{"formula": "PtAl", "sg": "P2₁3", "case": "free-standing wire, 2.1 nm across and running along [100],, 116 atoms/cell, cell formula Al₅₈Pt₅₈, 300 K, I ∥ wire axis", "xc": "PBEsol on rescaled r²SCAN geometries", "remark": "not checked against measurements; the k-mesh may miscount a channel", "ballistic conductance [G₀]": 8.25, "ballistic conductance per cross-sectional area [×10¹⁵ S/m²]": 0.186, "ratio to the bulk's ballistic conductance per area": 0.891, "ratio to the bulk's conductivity (at the same constant relaxation time)": 0.312}
{"formula": "Si(110), with one H on each top Si atom", "case": "etch step Cl2(g) → Cl (on the site's neighbour Si) + Cl (on the site's own Si), with the surface's Si-Si parted (the first reaction of Cl2 near the Si-Si back bond of (*Si)(*SiH)2SiH), 1.25 nm² cell", "xc": "transition-state theory on HSE06-D3(BJ)//r²SCAN+rVV10", "remark": "r2SCAN+rVV10 missed its lab check on barriers; another bond may react more easily", "log10 of the rate of crossing the barrier in s⁻¹ (from the gas at 1 Torr, per free site, 25 °C)": -8.2, "log10 of the rate of crossing the barrier in s⁻¹ (from the gas at 1 Torr, per free site, 250 °C)": -3.4, "log10 of the rate of crossing the barrier in s⁻¹ (from the gas at 1 Torr, per free site, 600 °C)": -0.8, "log10 of the rate constant of crossing the barrier in s⁻¹ (from the adsorbed state, 25 °C)": -1.7, "log10 of the rate constant of crossing the barrier in s⁻¹ (from the adsorbed state, 250 °C)": 4.3}
{"formula": "monoclinic ZrO2", "sg": "P21/c", "case": "Ga on Zr's site next to N on O's site, charge +1, spin 1/2, on the O site with 3 Zr at a mean 2.09 Å, about C1 symmetry, nucleus: Ga with 4 O at 1.85 to 2.17 Å and 1 N at 1.93 Å, part of the defect, 1.93 Å from the atom with the most spin", "xc": "r²SCAN on HSE06 geometries", "remark": "this charge is never the stable one; the isotropic part lacks core polarization; in a test radical the isotropic part was over 25% off the all-electron value", "isotropic ⁶⁹Ga hyperfine coupling a [MHz]": -124, "axial ⁶⁹Ga hyperfine coupling b (A∥ = a + 2b) [MHz]": 2.41}
{"formula": "second transition state of H₃PO₄-aided water attack on the SiGe model cluster GeH(OH)₂-SiH₃ in aqueous solution (Ge–Si cleavage pathway)", "case": "3 further explicit waters, etchant at 1 mol/L, direct path with no adduct; at this point: 2 H transfers", "xc": "ωB97M-V/SMD//B3LYP-D4", "intrinsic atomic orbital charge on the central Ge [e]": 1.51, "intrinsic atomic orbital charge on the leaving Si [e]": -0.04}
{"formula": "aluminum antimonide", "sg": "F4̄3m", "case": "antimony on the aluminum sublattice at the Al-core 30° Shockley partial dislocation, Burgers vector 1/6⟨112⟩, line along ⟨110⟩, glide plane (111), core structure: glide set, with its core atoms paired along the line, one defect per 17.5 Å of line", "xc": "HSE06 on r²SCAN geometries", "remark": "the same calculation in r2SCAN missed its lab check in Si; includes the potential of a charged line, which depends on the cell", "binding energy to the dislocation (positive if they attract, Fermi level 0.28 eV above the valence band) [eV]": 1.45, "binding energy to the dislocation (positive if they attract, Fermi level 1.35 eV above the valence band) [eV]": 0.89}
{"formula": "oxygen vacancy in amorphous In–Ga–Sn–O (In:Ga:Sn = 1:1:1)", "case": "12 electron-trapping sites sampled, Fermi level at the CBM", "xc": "r²SCAN", "remark": "a learned potential made the glass; not checked against measurements", "share of sites whose stable charge is +2 [%]": 83, "share of sites whose stable charge is 0 [%]": 17}
{"formula": "purple plague", "sg": "Fm3̄m", "case": "rhenium atom occupying a gold lattice site, rich limits from the elemental reference phases or the onset of spontaneous vacancy formation, neglecting secondary compound phases", "xc": "RPBE on r²SCAN geometries", "remark": "not checked against measurements", "solution energy (Au-rich, Re from bulk Re) [eV]": 1.77, "solution energy (Al-rich, Re from bulk Re) [eV]": 0.52}
{"formula": "adsorbate-free Mo (110) facet", "case": "C atom (bonded to 3 C and Hf; one of 2 alike) of intact adsorbed Hf(MeCp)2Me(OMe), surface coverage 0.65 nm⁻²", "xc": "RPBE ΔSCF on r²SCAN+rVV10 geometries", "remark": "not checked against measurements; partly dissociated, with a bond stretched by over 18%; at best metastable, as a reacted form is lower", "core-level C 1s binding-energy shift (relative to C bonded to 3 C and Hf in gaseous Hf(MeCp)2Me(OMe), after adding the adsorbate-free surface's work function) [eV]": -0.46}
{"formula": "hafnium oxide", "sg": "Pca2₁", "case": "interstitial iron atom", "xc": "r²SCAN with HSE06 band edges", "remark": "a lower state may be missing", "lowest stable charge [e]": -2}
{"formula": "HI on Cp-precovered Ru(0001) (1.9 Cp/nm²)", "case": "in-plane cell area 1.59 nm²", "xc": "RPBE//rev-vdW-DF2", "remark": "the same calculation in rev-vdW-DF2 missed its lab check on clean surfaces", "adsorption energy (negative if bound) [eV]": 0.08}
{"formula": "non-crystalline In–Ga–Zn oxide with [In]:[Ga]:[Zn] = 3:1:2", "case": "Zn atom (bonded to 5 O; 2.60 Å from the defect) at interstitial H (charge -1; as a hydroxyl; nearest metals In at 2.5 Å, In at 2.6 Å, Zn at 2.6 Å, Zn at 2.7 Å and Zn at 2.7 Å)", "xc": "r²SCAN", "remark": "such values missed their lab check; a learned potential made the glass; metals trap two of the electrons, and in HSE06 such forms are almost never as stable as charge +1; includes a lasting rearrangement of the glass", "quadrupole coupling C_Q of ⁶⁷Zn [MHz]": -12.2, "field-gradient asymmetry η": 0.38}
{"formula": "interstitial O near the interface of SiO₂ on Si₀.₇₅Ge₀.₂₅(001) strained to Si", "case": "2.5 Å into the Si0.75Ge0.25 from interface 1, bonded to 2 Si at charge 0, Fermi level at the VBM of Si0.75Ge0.25, against O2 molecules", "xc": "HISS", "remark": "one site in one model; not converged with the cell's size; not checked against measurements", "formation energy (charge 0) [eV]": -3.45}
{"formula": "TaAl3", "sg": "I4/mmm", "case": "D022 structure, under a constant hydrostatic pressure of 8 GPa, in tension along [100], other stresses relaxed, stress and strain counted from the hydrostatic state", "xc": "GGA-PBEsol", "remark": "past the first instability in r2SCAN", "true tensile stress (at 13.8% tensile strain) [GPa]": 23.7, "true tensile stress (at 14.4% tensile strain) [GPa]": 23.4, "true tensile stress (at 15% tensile strain) [GPa]": 22.1}
{"formula": "sapphire (alumina)", "case": "zinc atom occupying an aluminum lattice site next to a carbon atom occupying an aluminum lattice site, charge +3, spin 3/2, about C3 symmetry, nucleus: Zn with 3 O at 1.88 Å, part of the defect, 5.19 Å from the atom with the most spin", "xc": "r²SCAN on HSE06 geometries", "remark": "a state with opposed spins is lower; the ground state is unsure", "quadrupole coupling eQVzz/h of ⁶⁷Zn [MHz]": 46.6, "net spin on the atom (in its Voronoi cell) [electrons]": 0.000}
{"formula": "In interstitial near the amorphous Al₂O₃/amorphous InGa₃Zn₂O₈ interface", "case": "depth 1.7 Å in amorphous InGa₃Zn₂O₈ measured from interface 1, bonds to 5 O in the +3 charge state and to 3 O and 1 Zn in the +1 state", "xc": "HSE", "remark": "one site in one model", "net spin moment (charge state +2) [μB]": 1, "length of the In atom's shortest bond, to O (charge state +2) [Å]": 2.071, "intrinsic atomic orbital (IAO) charge of the In atom (charge state +2) [e]": 0.83, "largest Hirshfeld spin of one atom, on In (charge state +2) [μB]": 0.41}
{"formula": "4H-SiC(112̄0) with an overlayer of SiO₂", "case": "Si atom (bonded to 3 O at 1.58 to 1.68 Å and 1 Si at 2.33 Å; 1.4 Å from the defect's centre; 1.6 Å into the amorphous SiO2 from the interface) at an O vacancy (charge 0; 2.0 Å into the amorphous SiO2 from the interface) in a stack", "xc": "HSE06 ΔSCF", "remark": "atoms' shifts narrowly missed their lab check; one small model of the interface; the frozen core made Si's shifts 12% too large in test molecules; includes this model's interface dipole", "core-level Si 2p binding-energy shift (relative to the mean line inside the 4H-SiC without the defect) [eV]": 1.19}